DFT results

At the r²SCAN level, Zn$_{3}$Pt$_{6}$CoNi$_{2}$ (space group C2/m) shows a theoretical energy band gap of 0.00 eV.
At the HSE06 level, ZrMoSe$_{3}$Te (space group P3m1) shows a theoretical energy band gap of 0.00 eV.
According to r²SCAN, SrIn$_{2}$ (space group Imma) has a theoretical energy band gap of 0.00 eV.
According to HSE06, ZrGeO$_{4}$ (space group I4$_{1}$/amd) has a theoretical energy band gap of 6.28 eV.
According to r²SCAN, Hg3Zn2S5 (space group Imm2) has a theoretical energy band gap of 0.64 eV.
According to HSE06, Fe4Sn3 (space group I4/mmm) has a theoretical energy band gap of 0.00 eV.
According to r²SCAN, MgGa2HfO6 (space group R3) (+2.4% uniaxial strain along [11-20]) has a theoretical energy band gap of 4.30 eV.
According to LDA, PdPtIn2 (space group Immm) has a theoretical energy band gap of 0.00 eV.
According to HISS, Ba$_{2}$CdGa$_{2}$O$_{6}$ (space group C2/m) has a theoretical energy band gap of 4.15 eV.
At the vdW-DF2 level, LiCuSc$_{2}$Se$_{4}$ (space group I$\bar{4}$2m) shows a theoretical energy band gap of 1.53 eV.
According to rev-vdW-DF2, TaTiCN (space group Pmn2$_{1}$) has a theoretical energy band gap of 0.00 eV.
At the PBE0 level, Pt$_{2}$P$_{3}$N (space group P2$_{1}$) (uniaxially strained by -4.5% along [010], zero transverse strain) shows a theoretical energy band gap of 1.48 eV.
At the PBEsol+SOC level, ZrPd (space group P4/nmm) shows a theoretical energy band gap of 0.00 eV.
At the PBE0 level, TaRhSn (space group F-43m) (+3% biaxial strain in the (001) plane) shows a theoretical energy band gap of 2.02 eV.
At the PBEsol+DMFT level, Cu2CrS4 (space group I-42m) (at 4 GPa) shows a theoretical energy band gap of 0.00 eV.
At the SG4 level, Sb$_{3}$Al$_{2}$AsN$_{2}$P$_{2}$ (space group Cm) (with the lattice vectors of In$_{3}$Al$_{2}$AsN$_{2}$P$_{2}$) shows a theoretical energy band gap of 0.00 eV.
According to RS-DDH, Cd$_{2}$MgBeS$_{2}$Se$_{2}$ (space group Pm) has a theoretical energy band gap of 3.11 eV.
At the evGW@r2SCAN level, CaCl$_{2}$ (space group Fm$\bar{3}$m) shows a theoretical energy band gap of 7.99 eV. Experiment gives CaCl2 (Pnnm) a band gap of 10.5 eV (single crystal, XPS and quantum yield).
At the PBE0 level, Cs$_{2}$CuAuCl$_{6}$ (space group I4/mmm) shows a theoretical energy band gap of 2.04 eV.
According to HSE06, Ag$_{2}$Zn$_{2}$TeO$_{6}$ (space group C2/m) (at 16 GPa) has a theoretical energy band gap of 1.61 eV.
At the vdW-DF3-opt1 level, rock-salt ZrN (space group Fm-3m) (-3% uniaxial strain along [111]) shows a theoretical energy band gap of 0.00 eV. When unstrained ZrN (NaCl type, Fm-3m) is measured, the band gap is 0 eV (a metal, no gap).
According to DD-RSH-CAM, CaSr3S4 (space group P4/mmm) (-1.5% biaxial strain in the (100) plane) has a theoretical energy band gap of 4.11 eV.
At the r2SCAN+D3(BJ) level, BaSr (space group Cmmm) shows a theoretical energy band gap of 0.00 eV.
According to PBEsol, CsAuZnTe$_{2}$ (space group Cmme) has a theoretical energy band gap of 1.21 eV.
At the HSEsol level, NiSnP (space group F$\bar{4}$3m) shows a theoretical energy band gap of 0.00 eV.
At the LDA level, Cs$_{3}$Bi$_{3}$Te$_{2}$SSe$_{3}$ (space group Cm) shows a theoretical energy band gap of 0.89 eV.
At the LDA+U level, TlCoCl$_{3}$ (space group P6$_{3}$/mmc) ((10$\bar{1}$0) biaxial strain, ε = -0.8%) shows a theoretical energy band gap of 0.61 eV.
At the DD-r2SCANH+SOC level, LiYCl$_{4}$ (space group C2/m) (uniaxially strained by +2% along [010], zero transverse strain) shows a theoretical energy band gap of 7.19 eV.
At the HSE06 level, SnGe8Pb3 (space group Pmm2) shows a theoretical energy band gap of 0.00 eV.
According to DD-RSH-CAM, Mg$_{4}$InGaAs$_{2}$N$_{8}$ (space group Pm) has a theoretical energy band gap of 3.95 eV.
At the HSE06 level, Ba$_{2}$PtO$_{4}$ (space group Pbam) shows a theoretical energy band gap of 2.32 eV.
According to rSCAN, SrNiGe (space group P4/nmm) has a theoretical energy band gap of 0.00 eV.